Calculated properties

With r2SCAN+rVV10, we obtain for a surface O atom (bonded to H and Hf, and to Ga of the adsorbate; level with the adsorbate-free surface's top heavy atom) beside the adsorbed product of the step O-H* + GaMe3 → O-GaMe2* + CH4 on hydroxyl-terminated monoclinic HfO2 (-111) (terminal OH: 2.3 nm⁻², bridging OH: 2.3 nm⁻², H2O: 2.3 nm⁻²) (coverage 0.76 per nm²) (remark: the product may have lower forms) an oxygen–hydrogen bond length of 0.97 angstrom, an oxygen–hafnium bond length of 2.18 angstrom and an O–Ga(ads) bond length of 1.92 angstrom. With r2SCAN+rVV10, we obtain for a surface O atom (bonded to H and Ti, and to Mo of the adsorbate; 0.4 Å above the adsorbate-free surface's top heavy atom) beside the adsorbed product of the step O-H* + MoO2Cl2 → O-MoO2Cl* + HCl on hydroxyl-covered anatase TiO2(001) with a terminal OH density of 4.7 × 10¹⁴ cm⁻² (coverage 0.78 per nm²) (remark: the real surface's full reconstruction is left out; the product may have lower forms) an oxygen–hydrogen bond length of 0.96 angstrom, an oxygen–titanium bond length of 1.99 angstrom and an O–Mo(ads) bond length of 2.07 angstrom.